| Compound | Symmetry | Theory | Imaginary part of the interband dielectric function at 0.5 eV | Imaginary part of the interband dielectric function at 0.75 eV | Imaginary part of the interband dielectric function at 1 eV | Imaginary part of the interband dielectric function at 1.25 eV | Imaginary part of the interband dielectric function at 1.5 eV | Imaginary part of the interband dielectric function at 2 eV |
|---|---|---|---|---|---|---|---|---|
| Y<sub>6</sub>Ru<sub>5</sub>Cu | No. 71 | r2SCAN meta-GGA | 57 | 40 | 31 | 23 | 19 | 12 |